Computed values

When the (001) surface of Sc2TaNbGe2 (P-4m2) (22.1 Å film) is calculated with vdW-DF-C09 (remark: doubtful: it includes the strain energy of another functional's geometry), the surface formation energy is 1.37 J/m2.

We ran B3LYP on zinc-blende CdSe (F-43m) and found that its calculated maximum bandgap in the neighbourhood of the Fermi energy is 1.554 eV and its calculated E_LUMO − E_HOMO is 1.554 eV. In experiments on it, the band gap is 1.7 eV (zincblende, 300 K).

We ran r²SCAN on the PtGaAl4 (110) surface (I41/amd) (film thickness 8.4 Å) and found that its calculated E_g is 0.00 eV.

We ran GGA-PBEsol on neutral V_{Na} in NaIrPb2O6 (R3) (40-atom host supercell) and found that its density of states N(E) averaged over approximately E_F ± 0.4 eV is 0.405 states/eV per atom.

We ran r²SCAN on a slab cut parallel to the (110) plane of NbAu2Ag (≈8-Å-thick layer) and found that its density of states N(E) averaged over approximately E_F ± 0.2 eV is 0.805 states/eV per atom.

When YZn6Ga2 (P4/mmm) is calculated with GGA-PBEsol, the density of states N(E) averaged over approximately E_F ± 0.4 eV is 0.251 states/eV per atom.

We ran LDA on 1T-TiSSe (P3m1) (remark: doubtful: it includes the strain energy of another functional's geometry) and found that its E_form is -1.31 eV per atom.

When Se_{Te} (4-fold site) in AuInTe2 (P21) (1/16 substitution) is calculated with GGA-PBEsol, the energy of substitution is -0.15 eV.

We ran AM05 on B substituting for Si (site 1 of 2) in keatite (SiO2) (P43212) (1 in 12) (remark: doubtful: it includes the strain energy of another functional's geometry) and found that its energy of substitution is 3.21 eV.

When neutral V_{Ca} (8-fold site) in Ca3Au4Sn (R-3m) (32-atom cell, chemical potentials of the pure elements) is calculated with GGA-PBEsol, the formation energy E_f is 2.43 eV.

When As_{Ni} (site 2 of 3) in Ba6Ni5O15 (R32) (1/5 substitution) is calculated with r²SCAN, the total spin moment m_s of the cell is 3 Bohr magnetons and the highest spin moment of any atom is 1.605 Bohr magnetons.

We ran GGA-PBEsol on neutral V_{F} (site 6 of 6) in TlHSnF6 (P1) (36-atom host supercell) and found that its average nearest-neighbor outward relaxation at the defect site is -0.354 angstrom and its largest atomic shift in the host crystal is 1.476 angstrom.

When Cu_{Ni} in ScPd2Ni (P4/mmm) (12.5% Cu-doped) is calculated with GGA-PBEsol, the density of states N(E) averaged over approximately E_F ± 0.4 eV is 0.827 states/eV per atom, the spin polarization ratio near the Fermi energy is -14.25 % and the highest spin moment of any atom is 0.209 Bohr magnetons.

When the B19 MoRh (100) surface (film thickness 6.6 Å) is calculated with HSE06, the calculated E_g is 0.00 eV. Experimentally, bulk MoRh (phase not stated) has a band gap of 0 eV (a metal, no gap).

When a sheet of Al2Se5 (C2/m) (1 layer) is calculated with LDA, the calculated E_g is 1.47 eV.

When the tantalum monoxide (110) surface (Pm-3m) (film thickness 15.8 Å) is calculated with HSE06 (remark: doubtful: it includes the strain energy of another functional's geometry), the surface formation energy is 2.94 J/m2.